Calculated properties

bare W(110) surface, (cyclopentadienyl)tris(dimethylamido)hafnium adsorbed on a full inhibitor layer of HCOOH (bound by HCOOH → CHO2* + ½ H2; 7.4 per nm²), 1.48 nm² slab cell, gas phase at 10 Pa by transition-state theory on optB88-vdW//r2SCAN+rVV10 (remark: not checked against measurements; with estimated vibrations) -> lg θeq for molecular adsorption at 250 °C, with no reactions considered -9.6
gas-phase reaction BaI2 → BaI + I by PBE0-D3(BJ) -> interatomic distance from barium to the iodine atom of the leaving ligand in the reactant 3.110 Å, Σ(Wiberg-Mayer bond orders) to the leaving ligand 0.42, relaxed bond force constant k_relaxed for the bond that dissociates 85 N/m, Bader charge of the leaving ligand in the reactant -0.77 e, De to unrelaxed fragments 387 kJ/mol
otherwise Cl-saturated Si(001)(2×1), reaction GeCl2(g) → GeCl2* (addition to dangling bonds; the Ge atom bridges the two sites) at the two atoms of one dimer (bare Ge and bare Ge), 2.36 nm² surface cell by r2SCAN+rVV10 (remark: this method missed its lab check on barriers; no saddle was found; the barrier from the intact adsorbed state is unknown) -> activation energy relative to the initial point of the path 0.00 eV
Ga2O3 (amorphous), Ga atom (bonded to 6 O; to 5 O without the defect; 3.41 Å from the defect) at an O vacancy holding one H (charge +1; as H on metal; the missing O was bonded to 3 Ga; nearest metals Ga at 1.7 Å, Ga at 1.8 Å, Ga at 2.4 Å, Ga at 3.0 Å and Ga at 3.1 Å) by LAK on r2SCAN geometries (remark: such values missed their lab check; a learned potential made the glass; includes a lasting rearrangement of the glass) -> C_Q (e²qQ/h) of ⁷¹Ga 14.9 MHz
amorphous-phase HfF4, reaction Hf(hfac)2* + F* + Hhfac(g) → Hf(hfac)3* + HF(g) at a top Hf atom (originally bonded to 6 F), 1.39 nm² surface cell by ωB97M-V//r2SCAN+rVV10 (remark: not checked against measurements; a state may be metastable; crowded by its periodic images; includes a rearrangement of the surface; one site of one small amorphous model) -> ΔE_uptake of the ligand 0.75 eV
amorphous In-Ga-Zn oxide (In:Ga:Zn = 1:3:6), O atom (bonded to 2 Ga and 2 Zn at 1.90 to 2.12 Å), defect-free, quenched sample 4 by HSE06 on r2SCAN geometries (remark: such values missed their lab check; a learned potential made the glass; the sign means little, as η is near 1) -> ¹⁷O NMR quadrupolar coupling parameter C_Q 2.27 MHz
pair of neutral Be and Ca atoms in vacuum, interaction energy as a fraction of the bare internuclear repulsion, lowest state identified by scalar-relativistic r2SCAN (remark: not checked against measurements) -> screening function Φ(R = 1.3 Å) 0.0102, screening function Φ(R = 1.4 Å) 0.00820, screening function Φ(R = 1.5 Å) 0.00671, screening function Φ(R = 1.6 Å) 0.00553, screening function Φ(R = 1.8 Å) 0.00369, screening function Φ(R = 2 Å) 0.00242
the aqueous conversion of [Hf(HPO4)(OH)4(H2O)]²⁻ (octahedral, singlet, ligand bound by 1 phosphoryl O, protonated at phosphoryl O) to [Hf(H2PO4)(OH)5]²⁻ (octahedral, singlet, ligand bound by 1 phosphoryl O, protonated at phosphoryl O ×2), balanced by liquid water; ligand, in any protonation state: phosphate by ωB97M-V/SMD//B3LYP-D4 with no outer waters (remark: not checked against measurements) -> standard free energy change ΔG° at 25 °C 8.9 kJ/mol
organosilica glass (SiCOH) with equimolar CH3 and Si (model composition Si22C22O33H66), reaction Si-O + HBr → Si-Br + H-O of one molecule with one Si-O bond, cleavage of one 1.65 Å bond chosen for a low-lying product, between an attacked Si bonded to 3 O and 1 C and a leaving O bridging 2 Si at an angle of 128° by rev-vdW-DF2 on r2SCAN+rVV10 geometries (remark: the same calculation in r2SCAN+rVV10 missed its lab check on reaction energies; the glass is a bond-switching model) -> E(product) − E(empty glass) − E(free molecule) -0.26 eV
AlCl3 precursor or reactant on an unpassivated cubic TaN (100) surface, distorted, adsorbed as the whole molecule, 0.65 per square nanometre by r2SCAN+rVV10 (remark: the thin slab distorts; the surface is metastable, as it has a lower form) -> distortion energy of the surface on adsorption 0.60 eV, deformation energy of the adsorbate 0.96 eV, ΔE_int of the deformed adsorbate and slab -4.95 eV, nonlocal dispersion component of E_ads -0.45 eV, adsorption-induced change in zero-point energy 0.04 eV, ω_max of the adsorbate (harmonic) 780 cm^-1
Si nitride Si-N scission by H3PO4 (Si(NHSiH3)2(NH2)-NHSiH3 cluster, aqueous phase), 3 extra explicit H2O, [etchant] = 1 M, associative pathway by LC-ωPBE-D3(BJ)/SMD//B3LYP-D4 (remark: this method missed its lab check; ωB97M-V's Si-N barriers are far below those from measured etch rates) -> Δ‡G at 25 °C (greatest increase from the reactants or any preceding local minimum) 33.3 kJ/mol, log10 k (Eyring, per bond, k in s⁻¹, 25 °C, 1 M etchant) 7.0
hydrolysis of Si(OSiH3)(NH2)2-NHSiH3 (a SiON cluster model) at the Si-N bond by liquid water, associative pathway in pure water, 3 extra explicit H2O by ωB97M-V/SMD//B3LYP-D4 (remark: this method missed its lab check; the change with temperature is unreliable; ωB97M-V's Si-N barriers are far below those from measured etch rates) -> Δ‡G at 80 °C (greatest increase from the reactants or any preceding local minimum) 93.4 kJ/mol, log10 of the reaction rate per bond in 1/s from the Eyring equation for pure water at 80 °C -0.9, Δ‡G at 160 °C (greatest increase from the reactants or any preceding local minimum) 107.8 kJ/mol, log10 of the reaction rate per bond in 1/s from the Eyring equation for pure water at 160 °C 0.0